Simulation summary

monoclinic HfO2, H–Ti complex (H_i–Ti_Hf), charge 0, spin 1/2, about C1 symmetry, nucleus: Hf with 7 O at 2.05 to 2.25 Å, 3.4 Å from the atom with the most spin by hybrid DFT (HSE06) (remark: hardly checked against measurements for such a metal; the isotropic part lacks core polarization) → ¹⁷⁷Hf Fermi contact hyperfine interaction 4.39 MHz, axial hyperfine constant b of hafnium-177 with A∥ = a + 2b 0.17 MHz